Computed values

crystal	symmetry	functional	remark	ΔH_f [eV per atom]
K2PdH6	Fm-3m	PET-MAD-S 1.6 (machine-learned potential)	-	-0.3
Ba₆CdBiSb	P-6, no. 174	r2SCAN	-	-0.8
ordered GeSe₀.₇₅Te₀.₂₅	Pm, no. 6	HSE06	doubtful: it includes the strain energy of another functional's geometry	-0.1
HfZrSe2Te2	Cm	vdW-DF-cx	doubtful: it includes the strain energy of another functional's geometry	-1.1
ordered TiS₁.₅Se₀.₅	Pm, no. 6	revTPSS	doubtful: it includes the strain energy of another functional's geometry	-1.3
NpP₂	P4/nmm, no. 129	PBEsol	-	-0.6
Cs₂Rh₂NiS₄	Cmcm, no. 63	r2SCAN	-	-0.9
Pt₇Ge₃Si	P-6m2, no. 187	HSE06	-	-0.4